{"formula": "dried amorphous SiO2, with strained, exposed Si and 1.4 free OH per nm²", "case": "C atom (bonded to 3 H and C) of intact adsorbed EtSH, coverage 0.69 per nm²", "xc": "HSE06 ΔSCF on r2SCAN+rVV10 geometries", "remark": "not checked against measurements; one small patch, and a learned potential made the glass; the surface is metastable, as it has a lower form; at best metastable, as a reacted form is lower", "binding-energy shift of the C 1s photoelectron peak relative to C attached to 3 H and one C in gaseous ethanethiol [eV]": 0.45}
{"formula": "clean Ru(0001) surface", "case": "C atom (in C4CrO4; bonded to O and Cr; one of 2 alike) of reacted Cr(CO)6 (split into C4CrO4 (on Ru) and 2 × CO (on Ru)), coverage 0.99 per nm²", "xc": "RPBE ΔSCF on r2SCAN+rVV10 geometries", "remark": "not checked against measurements; other products may be lower", "C 1s BE shift (adsorbate-free surface WF added, ref. C bound to O and Cr in Cr(CO)₆ gas) [eV]": -3.19}